r²SCAN gives Al2Ni9Sb (P4/mmm) a Fermi-level density of states g(E_F) in the presence of SOC of 0.48 per eV per atom.
r²SCAN gives CaNiZn (C2/m) an occupation n_3d per Ni atom of 9.1, a Ni 3d-band center vs. E_F (occupied states) of -1.66 eV, an occupation n_3d per Zn atom of 10 and a Zn 3d-band center vs. E_F (occupied states) of -7.28 eV.
r²SCAN gives Ni3PtZn4 (Pmmm) a L* (CIELAB colour) of 80, a CIELAB red-green coordinate a* of 0.00, a b* of 9 and a colour coordinate C* (CIELAB) of 9.
r2SCAN+rVV10 predicts that Bi4I (C2/m) has an elastic tensor component C11 of 41.0 GPa, an elastic tensor component C12 of 22.2 GPa, an elastic tensor component C13 of 20.1 GPa, an elastic tensor component C22 of 56.0 GPa, an elastic tensor component C23 of 15.1 GPa and an elastic tensor component C33 of 58.4 GPa.
r²SCAN gives AgBi2O4 (P4/ncc) an electron DOS effective mass of 6.6 m_e, a N_c at 300 K of 4.3e+20 cm^-3, an energy distance to the next-lowest conduction band with the same spin orientation of 0.00 eV, a m_h of 5.0 m_e, a hole density-of-states effective mass of 6.1 m_e and a valence band effective density of states N_v at 300 K of 3.8e+20 cm^-3.
r²SCAN gives AgAl3Ca3Si2 (P-62m) a zz component of the Ca electric-field-gradient tensor in its principal axis system of -0.55 ×10²¹ V/m², a Ca quadrupolar asymmetry parameter η_Q of 0.82, a Ca quadrupolar coupling constant C_Q (absolute value) of 0.541 MHz, a max. NQR freq. (Ca) of 0.107 MHz, a zz component of the Al electric-field-gradient tensor in its principal axis system of -1.22 ×10²¹ V/m² and an Al quadrupolar asymmetry parameter η_Q of 0.17.
r2SCAN+rVV10 gives CuSe2Te2 (C2/c) a mean Bader atomic volume of copper of 15.2 Å^3, a mean Bader atomic volume of tellurium of 29.4 Å^3 and a mean Bader atomic volume of selenium of 27.9 Å^3.
r²SCAN gives Au2SrZn (R-3m) an absorption cross section per unit volume of a small sphere in water from 400 to 700 nm of 28 μm²/μm³ and an absorption cross section per unit volume of a small sphere in water from 700 to 1350 nm of 4.6 μm²/μm³.
r2SCAN+U gives CaMn6SiO12 (I41/acd) a K/G of 2.88, a speed of sound (longitudinal) of 7.58 km/s, a transverse acoustic velocity of 3.69 km/s, an average sound velocity of 4.15 km/s, a T_D of 562 K and a minimum lattice thermal conductivity κ_min of 1.7 W m-1 K-1.
r2SCAN+rVV10 predicts that ordered CdTe0.5Se0.5 (I-42d) has a shear elastic modulus of 14.0 GPa, an elastic modulus (E) of 38.4 GPa, a Poisson ratio of 0.37, a ρ of 5.71 g/cm^3, a bulk modulus of 48.0 GPa and a universal elastic anisotropy index of 1.2.
r²SCAN gives the Mössbauer hyperfine parameters of 121Sb in Li5O4Sb (P21/m) a Sb IS vs. InSb of -1.07 mm/s, an e²qQ for Sb of 15.53 mm/s, a zz component of the Sb electric-field-gradient tensor in its principal axis system of -35.4 ×10²¹ V/m² and a Sb quadrupolar asymmetry parameter η_Q of 0.21.
r²SCAN predicts that Y8Pt3Se4S (R-3m) has an ε_2^inter(0.5 eV) of 54, an ε_2^inter(0.75 eV) of 23, an ε_2^inter(1 eV) of 12, an ε_2^inter(1.25 eV) of 8.4, an ε_2^inter(1.5 eV) of 6.0 and an ε_2^inter(2 eV) of 4.1.
r²SCAN predicts that FeLaSn (P4/nmm) has a density of states at the Fermi energy of 0.52 per eV per atom.
r²SCAN gives Ag2F3H (P-1) a nearest-neighbour bond length d(H–F) of 1.07 angstrom and a nearest-neighbour bond length d(Ag–F) of 2.18 angstrom.
r2SCAN+rVV10 shifted to the HSE06 gap gives Br6InNaTh (P-31c) a direct absorption onset at α = 1 μm⁻¹ of 3.95 eV, a calculated absorption edge offset above E_g of 0.38 eV, a direct absorption onset at α = 10 μm⁻¹ of 4.24 eV, a direct absorption coefficient at 589 nm of 0.00 per μm and a photovoltaic efficiency limit of a 0.5 μm film from direct optical transitions of 0.1 %.
r²SCAN predicts that PdSbSc (P63mc) has an absorption cross section per unit volume of a small sphere in water from 400 to 700 nm of 10 μm²/μm³ and an absorption cross section per unit volume of a small sphere in water from 700 to 1350 nm of 3.5 μm²/μm³.